Within r2SCAN on r2SCAN+rVV10 geometries, a surface O atom (bonded to Si, and to Hf of the adsorbate; 0.5 Å below the adsorbate-free surface's top heavy atom) beside reacted HfCl4 (split into Cl3Hf (on O) and Cl (on Si)) on amorphous SiO2 with 4.1 Si-CH3 groups/nm² (coverage 0.69 per nm²) (remark: one small patch, and a learned potential made the glass; other products may be lower) is found to have a ground-state q_Bader(O) of -1.40 e and a Bader charge on O in the core-hole state, including the charge of the hole of -0.81 e.
The oxygen–magnesium complex (O_i–Mg_Zn) in monoclinic InGaZnO4 [P2/m] (Ga and Zn ordered in rows, charge -2, atom: O with 1 Ga at 1.87 Å, 2 Zn at 1.96 to 2.16 Å, 1 Mg at 2.14 Å and 1 O at 2.39 Å, part of the defect) was studied in r²SCAN, where its O Bader charge q (ground state) equals -1.33 e.
An O atom (in OH; bonded to H, and to Si of the surface) of reacted acetic acid (split into C2H3O (on Co and Si) and OH (on Si)) on bare CoSi2(111), ending in a Si-Co-Si trilayer (coverage 0.91 per nm²) was studied in r2SCAN on r2SCAN+rVV10 geometries (remark: other products may be lower), where its ground-state q_Bader(O) equals -1.43 e, its Bader charge on O in the core-hole state, including the charge of the hole equals -0.90 e and its change in adsorbate Bader electron population from the ground state to the core-hole state (overestimates electron transfer) equals 0.39.
A nitrogen dopant on an oxygen site (N_O) in monoclinic HfO2 [P2_1/c] (charge -1, on the O site with 4 Hf at 2.14 to 2.25 Å) was studied in r²SCAN, where its average net Bader charge of 3 oxygen atoms at a distance of 3.0 Å from the defect centre equals -1.29 e, its Bader charge on a single O atom at 3.3 Å from the defect centre equals -1.30 e, its q_Bader(O) for one atom 3.6 Å from the defect center (lower of 2 distinct values at this distance) equals -1.36 e, its O QTAIM charge (single atom, 3.6 Å from the defect centre, higher-valued of 2 site types there) equals -1.30 e, its Bader charge on a single O atom at 4.0 Å from the defect centre equals -1.30 e and its Bader charge on a single O atom at 4.3 Å from the defect centre equals -1.30 e.
Within r2SCAN on r2SCAN+rVV10 geometries, an O atom (in CH3O3S; bonded to S, and to La of the surface; accepting an H bond from O) of the adsorbed product of the step OH* + MeSO3H → O3SMe* + H2O on hydroxylated hexagonal La2O3(0001) with a surface OH concentration of 10.0 × 10¹⁴ cm⁻² (coverage 0.83 per nm²) (remark: one of several forms of this termination; the surface is metastable, as it has a lower form; the product may have lower forms) is found to have a ground-state q_Bader(O) of -1.38 e.
A fluorine dopant on an oxygen site (F_O) in rutile (TiO2) (charge +1) was studied in r²SCAN, where its average net Bader charge of 2 oxygen atoms at a distance of 3.9 Å from the defect centre equals -1.14 e, its Bader charge on a single O atom at 4.0 Å from the defect centre equals -1.16 e and its average net Bader charge of 2 oxygen atoms at a distance of 4.6 Å from the defect centre equals -1.17 e.
An O atom (in CO; bonded to C) of reacted Mo(CO)6 (split into C5MoO5 (on Co) and CO (on Co)) on bare Co(0001) slab (coverage 1.19 per nm²) was studied in r2SCAN on r2SCAN+rVV10 geometries (remark: other products may be lower), where its ground-state q_Bader(O) equals -1.08 e, its Bader charge on O in the core-hole state, including the charge of the hole equals -0.72 e and its change in adsorbate Bader electron population from the ground state to the core-hole state (overestimates electron transfer) equals 0.97.
Within r2SCAN on r2SCAN+rVV10 geometries, an O atom (bonded to Ru, and to Si and Ti of the surface; one of 2 alike) of intact adsorbed RuO4 on bare (001) surface of C54-TiSi2 (coverage 0.64 per nm²) (remark: the thin slab distorts; the surface is metastable, as it has a lower form; partly dissociated, with a bond stretched by over 18%; at best metastable, as a reacted form is lower; a bond of the surface opens) is found to have a ground-state q_Bader(O) of -1.38 e, a Bader charge on O in the core-hole state, including the charge of the hole of -0.89 e, a change in adsorbate Bader electron population from the ground state to the core-hole state (overestimates electron transfer) of 0.61 and a difference between the highest and lowest initial-state O 1s shifts of like atoms of 0.20 eV.
Within r2SCAN on r2SCAN+rVV10 geometries, an O atom (bonded to C, and to 2 Mo of the surface) of intact adsorbed hexafluoroacetylacetone (enol) on bare Mo(110) slab (coverage 0.89 per nm²) is found to have a ground-state q_Bader(O) of -1.15 e, a Bader charge on O in the core-hole state, including the charge of the hole of -0.74 e and a change in adsorbate Bader electron population from the ground state to the core-hole state (overestimates electron transfer) of 0.67.
O_i diffusion in cubic Nb [Im-3m] (at the highest saddle for diffusion in three dimensions, O next to 4 Nb) was studied in r²SCAN, where its Bader charge on O equals -1.32 e and its volume of the O atom's Bader basin equals 9.3 Å3.
Within r²SCAN, the vacancy–gallium complex (V_O–Ga_Hf) in monoclinic HfZrO4 [Pc] (polar orthorhombic phase, Hf and Zr in alternate (001) planes, charge -1, on the O site with 2 Hf at 2.04 to 2.14 Å and 1 Zr at 2.17 Å) is found to have a Bader charge on a single O atom at 2.4 Å from the defect centre of -1.31 e, a Bader charge on a single O atom at 2.5 Å from the defect centre of -1.31 e, a Bader charge on a single Hf atom at 2.6 Å from the defect centre of 2.56 e, an average net Bader charge of 3 oxygen atoms at a distance of 2.7 Å from the defect centre of -1.32 e, a Bader charge on a single Zr atom at 2.8 Å from the defect centre of 2.61 e and a Bader charge on a single O atom at 2.9 Å from the defect centre of -1.34 e.
A vacancy of O in alpha-Al2O3 [R-3c] (charge -2) was studied in r²SCAN (remark: leaves out electrons in basins with no nucleus), where its Bader charge on a single O atom at 2.8 Å from the defect centre equals -1.68 e, its average net Bader charge of 3 oxygen atoms at a distance of 2.9 Å from the defect centre equals -1.68 e, its Bader charge on a single O atom at 3.0 Å from the defect centre equals -1.70 e, its Bader charge on a single O atom at 3.1 Å from the defect centre equals -1.70 e, its Bader charge on a single O atom at 3.9 Å from the defect centre equals -1.65 e and its Bader charge on a single Al atom at 4.4 Å from the defect centre equals 2.50 e.
A tantalum dopant on an indium site (Ta_In) in bixbyite In2O3 (charge +2, on the In site with 6 O at 2.13 to 2.23 Å) was studied in r²SCAN, where its average net Bader charge of 4 oxygen atoms at a distance of 2.0 Å from the defect centre equals -1.27 e, its average net Bader charge of 2 oxygen atoms at a distance of 2.1 Å from the defect centre equals -1.30 e, its average net Bader charge of 6 indium atoms at a distance of 3.4 Å from the defect centre equals 1.93 e, its average net Bader charge of 2 oxygen atoms at a distance of 3.8 Å from the defect centre equals -1.28 e and its Bader charge on a single In atom at 3.9 Å from the defect centre equals 1.95 e.
An O atom (bonded to C and Si, and to Al of the surface; O-C 1.44 Å, O-Si 1.95 Å, O-surface Al 1.85 Å; one of 2 alike) of intact adsorbed Si(OEt)4 on bare NiAl(110) (coverage 1.08 per nm²) was studied in r2SCAN on r2SCAN+rVV10 geometries (remark: partly dissociated, with a bond stretched by over 18%), where its ground-state q_Bader(O) equals -1.43 e, its Bader charge on O in the core-hole state, including the charge of the hole equals -0.86 e, its change in adsorbate Bader electron population from the ground state to the core-hole state (overestimates electron transfer) equals 0.52 and its difference between the highest and lowest initial-state O 1s shifts of like atoms equals 0.20 eV.
Within r2SCAN on r2SCAN+rVV10 geometries, an O atom (bonded to C) of gaseous acetaldehyde (MeCHO) (isolated molecule) is found to have a ground-state q_Bader(O) of -1.14 e and a Bader charge on O in the core-hole state, including the charge of the hole of -0.62 e.
Within r2SCAN on r2SCAN+rVV10 geometries, an O atom (in OH; bonded to H, and to Ta of the surface) of reacted H2O (split into OH (on Ta) and H (on N)) on clean, distorted cubic TaN(100) surface (coverage 0.65 per nm²) (remark: the thin slab distorts; the surface is metastable, as it has a lower form; other products may be lower) is found to have a ground-state q_Bader(O) of -1.20 e, a Bader charge on O in the core-hole state, including the charge of the hole of -0.79 e and a change in adsorbate Bader electron population from the ground state to the core-hole state (overestimates electron transfer) of 0.44.